DFT results

Crystal, Symmetry, Functional, Bulk modulus B [GPa]
B2 ScPt, Pm-3m, PBEsol, 152